First-principles data

- SrMgAg5 (I-4m2): DFT (PBEsol) formation energy per atom -0.21 eV/atom
- tetragonal Hf5Cd4Al (P4/mmm, no. 123): r²SCAN+SOC formation energy per atom -0.08 eV/atom